Within RPBE//rev-vdW-DF2, BF₂* dissociation to BF* + F* at the (321) surface of molybdenum is found to have an activation barrier from the adsorbed reactant of 0.15 eV.
Within optB88-vdW//rev-vdW-DF2, CCCC_ad → 2 C2_ad on Ru(101̄5) (remark: the same calculation in rev-vdW-DF2 missed its lab check) is found to have an activation barrier from the adsorbed reactant of 0.51 eV.
Within RPBE//rev-vdW-DF2, the reaction Zn(C2H5)(acac)* → Zn(acac)* + C2H5* on Rh(111) (acac: acetylacetonate) (remark: the reactant is unbound in this method, so this means little) is found to have an activation barrier from the adsorbed reactant of 0.02 eV.
cyclo[CCHCHCHCH]* → CHCHCHCHC* on the Al/Ni-terminated (110) surface of NiAl was studied in RPBE//rev-vdW-DF2, where its activation barrier from the adsorbed reactant equals 1.22 eV.